DFT results

the gas-phase reaction AlH(N(CH3)2)2 → AlH(N(CH3)2) + N(CH3)2; a collision-limit estimate on r2SCAN-D4//PBE0-D3(BJ) with Lindemann falloff (remark: not checked against measurements); log10 of the upper limit to the rate constant in s⁻¹ at 300 °C in 100 Pa of N2 -12.1
the gas-phase reaction WO2F → WOF + O; a collision-limit estimate on CCSD(T)//PBE0-D3(BJ) with Lindemann falloff (remark: not checked against measurements); log10 of the upper limit to the rate constant in s⁻¹ at 300 °C in 100 Pa of N2 -48.0
gas-phase reaction Al(N(CH3)2)2Cp → Al(N(CH3)2)2 + Cp; a collision-limit estimate on ωB97M(2)//PBE0-D3(BJ) with Lindemann falloff (remark: not checked against measurements); log10 of the upper limit to the rate constant in s⁻¹ at 300 °C in 100 Pa of N2 -9.3
gas-phase reaction Al(CH3)3 → Al(CH3)2 + CH3; a collision-limit estimate on CCSD(T)//PBE0-D3(BJ) with Lindemann falloff (remark: not checked against measurements); log10 of the upper limit to the rate constant in s⁻¹ at 300 °C in 100 Pa of N2 -13.7
the gas-phase reaction CH2CHCHCH2 → CH2CHCHCH + H; a collision-limit estimate on ωB97M(2)//PBE0-D3(BJ) with Lindemann falloff (remark: not checked against measurements); log10 of the upper limit to the rate constant in s⁻¹ at 300 °C in 100 Pa of N2 -25.6
gas-phase reaction BH2F → BHF + H; a collision-limit estimate on CCSD(T)//PBE0-D3(BJ) with Lindemann falloff (remark: not checked against measurements); log10 of the upper limit to the rate constant in s⁻¹ at 300 °C in 100 Pa of N2 -28.0
gas-phase reaction SiI3OCH(CH2N(CH3)2)(CH3) → SiI3OCH(CH2NCH3)(CH3) + CH3; a collision-limit estimate on PBE0-D3(BJ) with Lindemann falloff (remark: not checked against measurements; a species has a lower, rearranged form); log10 of the upper limit to the rate constant in s⁻¹ at 300 °C in 100 Pa of N2 -7.1
gas-phase reaction Al(N(CH3)2)Cl2 → Al(N(CH3)2)Cl + Cl; a collision-limit estimate on ωB97M(2)//PBE0-D3(BJ) with Lindemann falloff (remark: not checked against measurements); log10 of the upper limit to the rate constant in s⁻¹ at 300 °C in 100 Pa of N2 -27.7